Q: What does r²SCANh give for β-TaON (P21/c)?
A: The formation energy is -2.20 eV per atom.

Q: What does r²SCAN+rVV10 give for Fe1 Se3 Sn1 (P-1, no. 2)?
A: The formation energy is -0.39 eV per atom.

Task: estimate the r²SCAN result for Th2BeSi3 (Fmmm).
Answer: formation energy -0.65 eV per atom

Task: estimate the r²SCAN result for In1 N5 Zr3 (P63/mmc, no. 194).
Answer: formation energy -1.16 eV per atom

Q: What does r²SCAN+rVV10 give for Ag2Ge2RuS5 (P21)?
A: The formation energy is -0.31 eV per atom.

Q: What does r²SCAN+rVV10 give for S3 Ta1 Tl1 (Pnma, no. 62)?
A: The formation energy is -0.96 eV per atom.

Q: What does r²SCAN give for Al1 Co3 (P4/mmm, no. 123)?
A: The formation energy is -0.25 eV per atom.

Q: What does r²SCAN+U give for Co2 Na1 O4 (I41/amd, no. 141)?
A: The formation energy is -1.22 eV per atom.

Task: estimate the r²SCAN+U+rVV10 result for Fe1 H1 Mn1 O3 (Cmc21, no. 36).
Answer: formation energy -1.63 eV per atom

Q: What does r²SCAN+rVV10 give for Cr1 Nb1 O7 Y1 (P-1, no. 2)?
A: The formation energy is -2.78 eV per atom.

Q: What does r²SCAN give for Hf1 La2 O5 (Pnma, no. 62)?
A: The formation energy is -3.77 eV per atom.

Task: estimate the r²SCAN+rVV10 result for O4 Sn1 Te1 (Pna21, no. 33).
Answer: formation energy -1.42 eV per atom

Q: What does revTPSS give for Al2 Co2 Ge2 Mn2 Sr1 (P4mm, no. 99)?
A: The formation energy is -0.36 eV per atom.

Task: estimate the r²SCAN result for Ag1 La3 O5 (Pnma, no. 62).
Answer: formation energy -3.07 eV per atom

Q: What does r²SCAN give for Cu3 O3 Y1 (Pccn, no. 56)?
A: The formation energy is -1.67 eV per atom.

Task: estimate the r²SCAN result for rock-salt MgS.
Answer: formation energy -1.68 eV per atom
Measurements on it find a formation enthalpy of -346 kJ/mol (298.15 K).

Q: What does r²SCAN give for Hg2 O2 Rb1 (C2/m, no. 12)?
A: The formation energy is -0.69 eV per atom.

Q: What does r²SCAN give for Ti3C2 MXene (P63/mmc, no. 194)?
A: The formation energy is -0.81 eV per atom.

Task: estimate the r²SCAN+U+rVV10 result for Co1 I7 Ti1 Y1 (C2/m, no. 12).
Answer: formation energy -1.01 eV per atom

Q: What does HSE06 give for perovskite CaTcO3?
A: The formation energy is -2.29 eV per atom.

Q: What does GGA-PBEsol give for Mn3 Mo2 Si1 (P63/mmc, no. 194)?
A: The formation energy is -0.25 eV per atom.

Q: What does r²SCAN give for hollandite-type KRu4O8?
A: The formation energy is -1.26 eV per atom.

Q: What does r²SCAN give for Co1 Ge1 Ni1 (Pnma, no. 62)?
A: The formation energy is -0.13 eV per atom.

Task: estimate the r²SCAN result for O3 Pb1 Rh1 (Cmcm, no. 63).
Answer: formation energy -1.02 eV per atom